DFT results

r2SCAN+rVV10 gives Sb2Se (space group C2/m) a plasma energy of 6.64 eV, an rms electron group velocity at EF of 12.1 ×10⁵ m/s, a figure of merit ρ0λ of 13.8 ×10⁻¹⁶ Ω m², a smallest principal plasma frequency of 6.01 eV, a max. plasma freq. of 7.35 eV and a ρλ product along the best axis of 11.3 ×10⁻¹⁶ Ω m².
r2SCAN gives InPd4Y5 (space group P4/mmm) a plasma energy of 4.92 eV, an rms electron group velocity at EF of 6.18 ×10⁵ m/s, a figure of merit ρ0λ of 13.1 ×10⁻¹⁶ Ω m², a smallest principal plasma frequency of 4.09 eV, a max. plasma freq. of 5.29 eV and a ρλ product along the best axis of 11.3 ×10⁻¹⁶ Ω m².
r2SCAN gives AlZnMg6 (space group P-6m2) a plasma energy of 5.78 eV, an rms electron group velocity at EF of 8.71 ×10⁵ m/s, a figure of merit ρ0λ of 13.8 ×10⁻¹⁶ Ω m², a smallest principal plasma frequency of 5.30 eV, a max. plasma freq. of 6.01 eV and a ρλ product along the best axis of 13.0 ×10⁻¹⁶ Ω m².
r2SCAN predicts that Co2MnW (space group P4/mmm) has a plasma energy of 4.25 eV, an rms electron group velocity at EF of 3.60 ×10⁵ m/s, a figure of merit ρ0λ of 11.1 ×10⁻¹⁶ Ω m², a smallest principal plasma frequency of 3.93 eV, a max. plasma freq. of 4.82 eV and a ρλ product along the best axis of 8.54 ×10⁻¹⁶ Ω m².
r2SCAN gives Pd3IrGe4 (space group Pm) a plasma energy of 3.86 eV, an rms electron group velocity at EF of 6.22 ×10⁵ m/s, a figure of merit ρ0λ of 21.3 ×10⁻¹⁶ Ω m², a smallest principal plasma frequency of 2.90 eV, a max. plasma freq. of 4.37 eV and a ρλ product along the best axis of 17.2 ×10⁻¹⁶ Ω m².
r2SCAN gives Zn7Cr (space group Fm-3m) a plasma energy of 4.49 eV, an rms electron group velocity at EF of 6.03 ×10⁵ m/s and a figure of merit ρ0λ of 16.8 ×10⁻¹⁶ Ω m².
r2SCAN gives Al3InAu4Sr2 (space group P-4m2) a plasma energy of 4.95 eV, an rms electron group velocity at EF of 7.03 ×10⁵ m/s, a figure of merit ρ0λ of 14.6 ×10⁻¹⁶ Ω m², a smallest principal plasma frequency of 3.07 eV, a max. plasma freq. of 5.67 eV and a ρλ product along the best axis of 11.2 ×10⁻¹⁶ Ω m².
r2SCAN+rVV10 gives CuRhSrBa (space group R3m) a plasma energy of 2.04 eV, an rms electron group velocity at EF of 3.61 ×10⁵ m/s, a figure of merit ρ0λ of 49.1 ×10⁻¹⁶ Ω m², a smallest principal plasma frequency of 1.83 eV, a max. plasma freq. of 2.40 eV and a ρλ product along the best axis of 40.9 ×10⁻¹⁶ Ω m².
r2SCAN predicts that Al3AgZr2 (space group R-3m) has a plasma energy of 3.64 eV, an rms electron group velocity at EF of 4.24 ×10⁵ m/s, a figure of merit ρ0λ of 16.9 ×10⁻¹⁶ Ω m², a smallest principal plasma frequency of 3.55 eV, a max. plasma freq. of 3.82 eV and a ρλ product along the best axis of 15.2 ×10⁻¹⁶ Ω m².
r2SCAN predicts that InZn6Ca2 (space group P-3m1) has a plasma energy of 5.16 eV, an rms electron group velocity at EF of 7.76 ×10⁵ m/s, a figure of merit ρ0λ of 15.7 ×10⁻¹⁶ Ω m², a smallest principal plasma frequency of 5.07 eV, a max. plasma freq. of 5.33 eV and a ρλ product along the best axis of 14.2 ×10⁻¹⁶ Ω m².
r2SCAN gives Ga3ZnMg (space group P2_1/m) a plasma energy of 7.08 eV, an rms electron group velocity at EF of 10.3 ×10⁵ m/s, a figure of merit ρ0λ of 10.5 ×10⁻¹⁶ Ω m², a smallest principal plasma frequency of 6.23 eV, a max. plasma freq. of 8.07 eV and a ρλ product along the best axis of 8.40 ×10⁻¹⁶ Ω m².
r2SCAN gives GdOsIrSi2 (space group I-4m2) a plasma energy of 4.24 eV, an rms electron group velocity at EF of 6.19 ×10⁵ m/s, a figure of merit ρ0λ of 17.5 ×10⁻¹⁶ Ω m², a smallest principal plasma frequency of 3.72 eV, a max. plasma freq. of 5.13 eV and a ρλ product along the best axis of 12.0 ×10⁻¹⁶ Ω m².
r2SCAN gives Co9ZrLa2 (space group R-3m) a plasma energy of 2.80 eV, an rms electron group velocity at EF of 2.15 ×10⁵ m/s, a figure of merit ρ0λ of 17.4 ×10⁻¹⁶ Ω m², a smallest principal plasma frequency of 2.69 eV, a max. plasma freq. of 3.00 eV and a ρλ product along the best axis of 17.2 ×10⁻¹⁶ Ω m².
r2SCAN gives Co2SrSbN (space group Cmcm) a plasma energy of 1.27 eV, an rms electron group velocity at EF of 2.13 ×10⁵ m/s, a figure of merit ρ0λ of 72.7 ×10⁻¹⁶ Ω m², a smallest principal plasma frequency of 1.19 eV, a max. plasma freq. of 1.33 eV and a ρλ product along the best axis of 70.3 ×10⁻¹⁶ Ω m².
r2SCAN gives ScYCTe (space group P-3m1) a plasma energy of 2.04 eV, an rms electron group velocity at EF of 4.99 ×10⁵ m/s, a figure of merit ρ0λ of 62.7 ×10⁻¹⁶ Ω m², a smallest principal plasma frequency of 0.88 eV, a max. plasma freq. of 2.42 eV and a ρλ product along the best axis of 44.8 ×10⁻¹⁶ Ω m².
r2SCAN+U predicts that Rh3NiTl2F12 (space group R-3m) has a plasma energy of 0.77 eV, an rms electron group velocity at EF of 1.14 ×10⁵ m/s, a figure of merit ρ0λ of 108 ×10⁻¹⁶ Ω m², a smallest principal plasma frequency of 0.04 eV, a max. plasma freq. of 0.95 eV and a ρλ product along the best axis of 71.9 ×10⁻¹⁶ Ω m².
r2SCAN predicts that MoNb2Ti (space group P4/mmm) has a plasma energy of 5.24 eV, an rms electron group velocity at EF of 3.80 ×10⁵ m/s, a figure of merit ρ0λ of 7.43 ×10⁻¹⁶ Ω m², a smallest principal plasma frequency of 4.13 eV, a max. plasma freq. of 5.72 eV and a ρλ product along the best axis of 6.26 ×10⁻¹⁶ Ω m².
r2SCAN gives Nb6C2N (space group P-3m1) a plasma energy of 2.32 eV, an rms electron group velocity at EF of 2.95 ×10⁵ m/s, a figure of merit ρ0λ of 29.5 ×10⁻¹⁶ Ω m², a smallest principal plasma frequency of 1.89 eV, a max. plasma freq. of 3.01 eV and a ρλ product along the best axis of 18.6 ×10⁻¹⁶ Ω m².
r2SCAN predicts that PtRh2Ge (space group Cmcm) has a plasma energy of 4.57 eV, an rms electron group velocity at EF of 3.88 ×10⁵ m/s, a figure of merit ρ0λ of 9.96 ×10⁻¹⁶ Ω m², a smallest principal plasma frequency of 2.99 eV, a max. plasma freq. of 5.97 eV and a ρλ product along the best axis of 5.87 ×10⁻¹⁶ Ω m².
r2SCAN gives HfTa2Ru3 (space group P4/mmm) a plasma energy of 4.67 eV, an rms electron group velocity at EF of 4.06 ×10⁵ m/s, a figure of merit ρ0λ of 10.3 ×10⁻¹⁶ Ω m², a smallest principal plasma frequency of 4.08 eV, a max. plasma freq. of 4.93 eV and a ρλ product along the best axis of 9.22 ×10⁻¹⁶ Ω m².
r2SCAN gives GdCd3 (space group P63/mmc) a plasma energy of 3.98 eV, an rms electron group velocity at EF of 5.72 ×10⁵ m/s, a figure of merit ρ0λ of 18.8 ×10⁻¹⁶ Ω m², a smallest principal plasma frequency of 3.97 eV, a max. plasma freq. of 4.01 eV and a ρλ product along the best axis of 17.9 ×10⁻¹⁶ Ω m².
r2SCAN predicts that Au2SrGe2 (space group P4/nmm) has a plasma energy of 4.90 eV, an rms electron group velocity at EF of 7.40 ×10⁵ m/s, a figure of merit ρ0λ of 15.9 ×10⁻¹⁶ Ω m², a smallest principal plasma frequency of 4.01 eV, a max. plasma freq. of 5.29 eV and a ρλ product along the best axis of 13.4 ×10⁻¹⁶ Ω m².
r2SCAN predicts that Ca2ZnGa3 (space group Fmmm) has a plasma energy of 4.30 eV, an rms electron group velocity at EF of 6.71 ×10⁵ m/s, a figure of merit ρ0λ of 19.0 ×10⁻¹⁶ Ω m², a smallest principal plasma frequency of 3.47 eV, a max. plasma freq. of 5.46 eV and a ρλ product along the best axis of 12.0 ×10⁻¹⁶ Ω m².
r2SCAN predicts that IrRhSr2N2 (space group Pmmm) has a plasma energy of 5.35 eV, an rms electron group velocity at EF of 8.08 ×10⁵ m/s, a figure of merit ρ0λ of 14.3 ×10⁻¹⁶ Ω m², a smallest principal plasma frequency of 1.57 eV, a max. plasma freq. of 6.76 eV and a ρλ product along the best axis of 9.82 ×10⁻¹⁶ Ω m².
r2SCAN gives CuRhLaCa (space group Amm2) a plasma energy of 3.69 eV, an rms electron group velocity at EF of 4.48 ×10⁵ m/s, a figure of merit ρ0λ of 17.0 ×10⁻¹⁶ Ω m², a smallest principal plasma frequency of 3.58 eV, a max. plasma freq. of 3.75 eV and a ρλ product along the best axis of 16.5 ×10⁻¹⁶ Ω m².
r2SCAN gives Sc5Rh4Ga (space group P4/mmm) a plasma energy of 3.63 eV, an rms electron group velocity at EF of 5.17 ×10⁵ m/s, a figure of merit ρ0λ of 20.5 ×10⁻¹⁶ Ω m², a smallest principal plasma frequency of 3.60 eV, a max. plasma freq. of 3.70 eV and a ρλ product along the best axis of 19.3 ×10⁻¹⁶ Ω m².
r2SCAN gives Sn4PdRh2 (space group R-3m) a plasma energy of 5.66 eV, an rms electron group velocity at EF of 8.12 ×10⁵ m/s, a figure of merit ρ0λ of 12.9 ×10⁻¹⁶ Ω m², a smallest principal plasma frequency of 3.58 eV, a max. plasma freq. of 6.45 eV and a ρλ product along the best axis of 10.0 ×10⁻¹⁶ Ω m².
r2SCAN gives V3CoNi4 (space group I4/mmm) a plasma energy of 3.87 eV, an rms electron group velocity at EF of 3.30 ×10⁵ m/s, a figure of merit ρ0λ of 12.2 ×10⁻¹⁶ Ω m², a smallest principal plasma frequency of 2.74 eV, a max. plasma freq. of 4.33 eV and a ρλ product along the best axis of 10.1 ×10⁻¹⁶ Ω m².
r2SCAN predicts that La5MgGa4 (space group P4/mmm) has a plasma energy of 2.70 eV, an rms electron group velocity at EF of 3.35 ×10⁵ m/s, a figure of merit ρ0λ of 27.9 ×10⁻¹⁶ Ω m², a smallest principal plasma frequency of 2.14 eV, a max. plasma freq. of 2.93 eV and a ρλ product along the best axis of 25.2 ×10⁻¹⁶ Ω m².
r2SCAN gives Zn7NiY2 (space group P-4m2) a plasma energy of 5.55 eV, an rms electron group velocity at EF of 6.03 ×10⁵ m/s, a figure of merit ρ0λ of 9.96 ×10⁻¹⁶ Ω m², a smallest principal plasma frequency of 4.41 eV, a max. plasma freq. of 6.04 eV and a ρλ product along the best axis of 8.31 ×10⁻¹⁶ Ω m².
r2SCAN gives MnYLi2Se4 (space group P2/m) a plasma energy of 1.84 eV, an rms electron group velocity at EF of 3.52 ×10⁵ m/s, a figure of merit ρ0λ of 53.7 ×10⁻¹⁶ Ω m², a smallest principal plasma frequency of 1.50 eV, a max. plasma freq. of 2.05 eV and a ρλ product along the best axis of 42.2 ×10⁻¹⁶ Ω m².
r2SCAN predicts that Al2Ir2NiCoTi2 (space group P-4m2) has a plasma energy of 3.65 eV, an rms electron group velocity at EF of 3.91 ×10⁵ m/s, a figure of merit ρ0λ of 14.6 ×10⁻¹⁶ Ω m², a smallest principal plasma frequency of 3.64 eV, a max. plasma freq. of 3.66 eV and a ρλ product along the best axis of 14.5 ×10⁻¹⁶ Ω m².